single N-for-O substitution in amorphous-phase InGaZnO4, at an O site originally bonded to Ga at 1.92 Å, Zn at 2.00 Å, Ga at 2.11 Å, In at 2.25 Å by HSE06 (remark: a learned potential made the glass; not checked against measurements, and a related check on crystals missed; a single hole may be bound too weakly; one site in one model; includes a lasting rearrangement of the glass) → correlation energy U -0.66 eV
monoclinic ZrO2 in P2_1/c, no. 14, substitutional S impurity at the O site, charge 0, at a 3-fold site of O, C1 symmetry by r²SCAN → mean S–Zr distance (defect S to 2 Zr neighbours) 2.403 angstrom, net integrated spin magnetization 0 μB
solution-phase oxidation by HO2⁻ of the Ga–As linkage in Ga(OH)2(H2O)–AsH2 (a cluster mimicking GaAs, with water as solvent), 3 further explicit waters, etchant at 1 mol/L, multistep oxidation by ωB97M-V/SMD//B3LYP-D4 (remark: this method missed its lab check; probably too high, as this functional overestimates saddles with a long O-O bond; includes the metal's uptake of water; the metal may hold too few waters) → free energy of TS1 with respect to the isolated reactants, As-O bond formation plus O-O rupture, 25 °C 58.9 kJ mol⁻¹
silicon (100)-(2×1) with a single chlorine on each dimer atom, etch step (*Si)SiCl3 + Br(g) → *Si• + SiBrCl3(g) (Br• breaking the last Si-Si back bond; once the site has reacted with 2 Cl2), 1.18 nm² cell by transition-state theory on rev-vdW-DF2//r2SCAN+rVV10 (remark: r2SCAN+rVV10 missed its lab check on barriers; a lower path may exist; includes the strain of a crowded layer; semilocal DFT tends to lower or remove radicals' barriers) → log10(k/s⁻¹) from the adsorbed state at 25 °C 5.0, log10(k/s⁻¹) from the adsorbed state at 250 °C 8.2, log10(k/s⁻¹) from the adsorbed state at 600 °C 10.0
hydroxyl-terminated wurtzite ZnO(0001) with bridging OH at a surface density of 5.6 nm⁻², N atom (in C4H13N2OSn; bonded to 2 C and Sn) of the adsorbed product of the step O-Sn(NMe2)3* + H2O → O-Sn(NMe2)2(OH)* + HNMe2 (earlier: Sn(NMe2)4 binds at O-H and loses NMe2 as HNMe2), coverage 0.92 per nm² by HSE06 ΔSCF on r2SCAN+rVV10 geometries (remark: not checked against measurements; the slab has an unscreened polarization field; the product may have lower forms) → N 1s BE shift vs. N bonded to 2 C and Sn in Sn(NMe2)4(g) -2.31 eV
Ca/Zr co-substituted wurtzite Al0.75Sc0.25N with cation-site fractions of 8.33% Ca and 8.33% Zr, stress-free, one quasi-random Al28Sc12Zr4Ca4N48 cell, uniform polarization reversal through the layered hexagonal structure by PBEsol (remark: the same calculation in r2SCAN+rVV10 missed its lab check; real films switch at far lower fields) → intrinsic Ec from the steepest slope of the path (forward) 7.9 MV/cm, intrinsic Ec from the steepest slope of the path (backward) 7.1 MV/cm
NbB2 in P6/mmm, no. 191, vacancy-mediated Au diffusion, on Nb's site, paired with a vacancy of Nb by PBEsol on r2SCAN geometries (remark: the same calculation in r2SCAN missed its lab check) → activation energy of diffusion at a fixed vacancy concentration 5.12 eV
HfO2 in Pca21, C on O's site next to interstitial H, charge 0, spin 1/2, on the O site with 3 Hf at a mean 2.10 Å, about C1 symmetry, nucleus: Hf with 6 O at 2.07 to 2.22 Å, 1 C at 2.14 Å and 1 H at 2.55 Å, 2.14 Å from the atom with the most spin by DD-PBE0 on HSE06 geometries (remark: this charge is never the stable one; the electron may be partly the host's own; the isotropic part lacks core polarization) → ¹⁷⁷Hf isotropic hyperfine parameter a_iso -25.7 MHz, dipolar ¹⁷⁷Hf hyperfine coupling constant T (A∥ = a_iso + 2T) 1.17 MHz
rutile TiO2 in P4_2/mnm, no. 136, substitutional Tc impurity at the Ti site, net spin 3 μB at charge -2 and 4 μB at charge -3 by DD-r2SCAN (remark: depends on the cell's size) → mass-weighted lattice relaxation ΔQ between the -2 and -3 charge states 1.85 amu^½ Å, maximum ionic displacement between the -2 and -3 charge states 0.09 angstrom
SiO2/Si(110) interface, Si atom (bonded to 1 H at 1.49 Å and 3 Si at 2.35 to 2.38 Å; 4.2 Å from the defect's centre; 0.9 Å into the Si from the interface) at interstitial H (charge +1; 0.1 Å into the amorphous SiO2 from the interface) in a stack by r2SCAN ΔSCF on HSE06 geometries (remark: atoms' shifts narrowly missed their lab check; one small model of the interface; atoms move off their sites; the frozen core made Si's shifts 12% too large in test molecules) → Si 2p core-level binding-energy shift ΔEB from the average peak position inside the pristine silicon 0.46 eV
α-quartz SiO2(10-10) with 7.6 vicinal silanols per nm², after replacing 2.3 OH per nm² by Cl, 1.31 nm² cell by RPBE//r2SCAN+rVV10 → E_vac(modified) − E_vac(unmodified), each relative to the potential deep in the slab -0.16 eV
HfZrO4 in Pc, no. 7, substitutional Al impurity at the Zr site, net spin 1 μB at charge 0 and 0 μB at charge -1 by HISS + one-dimensional multiphonon theory with HSE06 coupling (remark: the same atoms are lower as another defect; the host also self-traps holes; near or past the s-wave limit, so it only shows fast capture; such values missed their lab check badly, and real capture can be far faster) → direct multiphonon hole capture cross-section at 300 K, charge state -1 2.6e-13 cm²
suspended 6-cation-layer-thick TiO2 membrane cut parallel to the (101) plane of anatase (I41/amd), 2×1 cell, bare, doped with 2 Ga for Ti and 1 O vacancy per 39 Å² cell, dopants in the outermost cation layer by one-shot HSE06 on r2SCAN+rVV10 orbitals and geometries (remark: the same calculation in r2SCAN+rVV10 missed its lab check) → Ga segregation energy relative to the film center, negative when favorable -0.238 eV per Ga
hydrolysis of the Sc–N bond in the ScN cluster model ScF2(H2O)-NHSc(OH)2(H2O) by H2O in aqueous solution, 3 further explicit waters, in pure water, hydrolysis by PBE0-D3(BJ)/SMD//B3LYP-D4 (remark: this method missed its lab check; the metal has fewer neighbors than in many solids, so may react far more easily than its film; the metal may hold too few waters; ωB97M-V's barriers on metals are below measured ones; forms with a further bridge, which can be much lower, were left out) → overall free-energy barrier ΔG‡ (25 °C, largest climb from the reactants or any earlier minimum) 46.8 kJ mol⁻¹, log10 of the Eyring rate constant per bond (s⁻¹) in pure water at 25 °C 4.6
gas-phase formation of MoO(CH3S)Cl3 and HCl from MoOCl4 and CH3SH by protonolysis by ωB97X-D3(BJ) → entropy of reaction at 298 K and 1 bar -15.9 J/(mol K), ΔZPE of reaction -3.7 kJ mol⁻¹
zinc blende GaN with Be on 8.33% of the cation sites and Zr on 8.33% of the cation sites, stress-free, one quasi-random Ga40Be4Zr4N48 cell by HSE06 on r2SCAN+rVV10 geometries (remark: not checked against measurements) → energy referenced to the wurtzite polymorph 13.6 meV per formula unit
amorphous InZnO_x (In/Zn = 1/3), O atom (bonded to 4 Zn; 2.54 Å from the defect) at an O vacancy with one H 3.7 Å away (charge -1; as H on metal; the missing O was bonded to 4 Zn; the metals nearest to the vacant site are Zn at 1.3 Å, Zn at 1.7 Å, Zn at 1.7 Å, Zn at 2.8 Å and In at 3.3 Å) by r²SCAN (remark: not checked against measurements; a learned potential made the glass; it may ionize in a larger cell; metals trap two of the electrons, and in HSE06 such forms are almost never as stable as charge +1; includes a lasting rearrangement of the glass; without the cell's charged background, about 0.2 eV higher per unit of positive charge; with the core hole its sign may differ) → ΔEB(O 1s, initial state) with respect to the pristine-film O average 0.07 eV, initial-state O 1s core-level shift (CLS) from the same atom's binding energy in the pristine structure 0.28 eV
amorphous InZnO_x (In/Zn = 1/5), O atom (of a hydroxyl; neighbours Zn at 1.97 Å (which has 4 O), Zn at 2.09 Å (4 O), Zn at 2.22 Å (5 O); H at 0.993 Å; 0.99 Å from the defect) at interstitial H (charge +1; as a hydroxyl; nearest metals Zn at 2.3 Å, Zn at 2.4 Å, Zn at 2.5 Å, Zn at 2.5 Å and Zn at 2.8 Å) by HSE06 ΔSCF on r2SCAN geometries (remark: a learned potential made the glass; without the cell's charged background, about 0.2 eV higher per unit of positive charge) → oxygen 1s core-level binding energy minus its mean value in the film without defects 1.49 eV
amorphous In-Ga-Zn oxide (In:Ga:Zn = 2:3:1), O atom (bonded to 2 In and 2 Zn; 3.60 Å from the defect) at an O vacancy (charge 0; the missing O was bonded to 1 In, 1 Ga and 2 Zn; nearest metals Ga at 1.3 Å, Zn at 1.8 Å, Zn at 1.9 Å, In at 2.4 Å and In at 3.3 Å) by r²SCAN (remark: such values missed their lab check; a learned potential made the glass) → ¹⁷O QCC (C_Q) -2.21 MHz, EFG asymmetry parameter η 0.82
4H-SiC, N–N defect pair (N_C–N_i), on the hexagonal site of C, net spin 1 μB at charge +1 and 0 μB at charge 0, in a metastable form at charge +1 by r²SCAN (remark: one charge would lose its carrier to a band; this method missed its lab check) → transition level ε(+1/0) measured from the VBM -0.02 eV, transition level ε(+1/0) measured down from the CBM 2.62 eV
amorphous GaZnO_x (Ga/Zn = 5/1), O atom (neighbours Ga at 1.83 Å (which has 4 O), Ga at 1.92 Å (5 O), Ga at 2.05 Å (5 O)), defect-free, quenched sample 6 by HSE06 ΔSCF on r2SCAN geometries (remark: not checked against measurements; a learned potential made the glass) → oxygen 1s core-level binding energy minus its mean value in the film without defects -0.11 eV
amorphous Si2N2O, one N2 molecule, at one cell's bottleneck, in a ring of 7 Si, 5 N and 2 O atoms, centred 1.54 Å from the nearest atom of the undisturbed glass, closest contact N to O 2.27 Å by r2SCAN on r2SCAN+rVV10 geometries (remark: not checked against measurements; a learned potential made the glass; for the intact gas, which may also react with the glass) → permeation energy barrier ΔE_perm (top of the easiest pathway through the glass, with the free gas as zero) 4.74 eV, migration energy Em (deepest site to the peak of the lowest-barrier path across the glass) 3.82 eV
β-Si3N4(0001) with 6.0 NH2 and 6.0 NH per nm², etch step (*N)2(*NH)SiBr + HF(g) + H2O(g) → (*N)2(*NH)SiF + HBr(g) + H2O(g) (HF replacing Br, with H2O as the proton's relay), 1.50 nm² cell by RPBE//r2SCAN+rVV10 (remark: not checked against measurements; a proton is already shared or passed in the adsorbed state) → simultaneous adsorption energy of both reactant molecules (below zero when bound) -0.75 eV
gas-phase reaction between CoCl2 and SiF2 yielding the insertion product Co(SiClF2)Cl by PBE0-D3(BJ)//ωB97X-D3(BJ) (remark: the same calculation in ωB97M-V missed its lab check on activation energies) → H(TS) − H(separated reactants) at 298 K, quartet path, step 2 of 2 -100.0 kJ mol⁻¹
amorphous mixed oxide of indium, gallium and zinc in the atomic proportions 5:1:6, O atom (bonded to 3 In and 1 Zn; to 4 In and 1 Zn without the defect; 2.77 Å from the defect) at an O vacancy holding one H (charge -1; as H on metal; the missing O was bonded to 4 In; nearest metals In at 1.5 Å, In at 2.1 Å, In at 2.2 Å, In at 2.5 Å and Zn at 3.7 Å) by HSE06 on r2SCAN geometries (remark: such values missed their lab check; a learned potential made the glass; it may ionize in a larger cell; metals trap two of the electrons, and in HSE06 such forms are almost never as stable as charge +1) → ¹⁷O QCC (C_Q) 2.33 MHz
bixbyite-structured In2O3 (111) surface without adsorbates, etch step Cl2(g) → Cl (on 1 In and 1 O) + Cl (on 2 In), with the surface's In-O parted (Cl2 breaking its Cl-Cl bond), 1.78 nm² cell by r2SCAN+rVV10 → pre-reaction highest occupied energy level of the slab with respect to vacuum -6.52 eV, pre-reaction lowest unoccupied energy level of the slab with respect to vacuum -5.13 eV, change in surface-normal dipole per cell at the TS vs. the pre-reaction surface (outward positive) -0.20 e Å
Pt on P's site in free-standing monolayer phosphorene by r2SCAN+rVV10 → stable charge state at midgap Fermi level 0.00 e
amorphous mixed oxide of indium, gallium and zinc in the atomic proportions 2:1:3, O atom (bonded to 3 In and 1 Zn; 2.84 Å from the defect) at an O vacancy holding one H (charge -1; as H on metal; the missing O was bonded to 2 In and 2 Zn; nearest metals In at 2.2 Å, In at 2.3 Å, Zn at 2.4 Å, Ga at 2.9 Å and Zn at 3.0 Å) by r²SCAN (remark: such values missed their lab check; a learned potential made the glass; it may ionize in a larger cell; metals trap two of the electrons, and in HSE06 such forms are almost never as stable as charge +1) → ¹⁷O QCC (C_Q) -2.07 MHz, EFG asymmetry parameter η 0.81
the reaction Al(N(CH3)2)2(acac)* → Al(N(CH3)2)2* + acac* on Al-terminated NiAl(100), acac: acetylacetonate by harmonic transition-state theory on rev-vdW-DF2 (remark: this method missed its lab check on barriers; DFT didn't follow the whole path) → log10 of the rate constant of the forward reaction in s⁻¹ at 200 °C 1.4, log10 of the rate constant of the forward reaction in s⁻¹ at 300 °C 3.5, log10 of the rate constant of the forward reaction in s⁻¹ at 400 °C 5.0, log₁₀(k_−1/s⁻¹), reverse step, per site with θ = 1 for each reacting adsorbate, T = 300 °C 2.9, log10 of the reaction probability per incident gas molecule at 300 °C 0.0
amorphous Na2Si2O5, one He atom, at one cell's lowest site, centred 2.67 Å from the nearest atom of the undisturbed glass, closest contact He to Na 2.67 Å by PBE0-D3(BJ) on r2SCAN+rVV10 geometries (remark: not checked against measurements; a learned potential made the glass) → solution energy (relative to the free gas, negative if bound) -0.02 eV
NH2 on the bare ruthenium (10-10) surface, coverage 1.09 per nm², intact by r2SCAN+rVV10 → shortest adsorbate–surface N–Ru distance 2.09 angstrom, largest change in N-H bond length on adsorption -0.012 angstrom
amorphous InGaO_x (In/Ga = 1/2), O atom (neighbours Ga at 1.84 Å (which has 4 O), In at 2.03 Å (4 O), In at 2.23 Å (4 O); 3.54 Å from the defect) at an O vacancy (charge 0; the missing O was bonded to 1 In and 2 Ga; nearest metals In at 1.6 Å, Ga at 1.7 Å, Ga at 2.4 Å, Ga at 3.2 Å and Ga at 3.7 Å) by r2SCAN ΔSCF (remark: not checked against measurements; a learned potential made the glass) → oxygen 1s core-level binding energy minus its mean value in the film without defects -0.06 eV